DFT results

| formula | symmetry | case | functional | density of states within about 0.4 eV of the Fermi level [states/eV per atom] |
|---|---|---|---|---|
| SrRuO3 | C2221, no. 20 | neutral vacancy on the Sr sublattice (5-fold site), 40-atom simulation cell | HSEsol | 0.327 |
| Sr4AuZn3 | Pmm2 | Pd substituting for Au, 1 in 4 | GGA-PBEsol | 0.756 |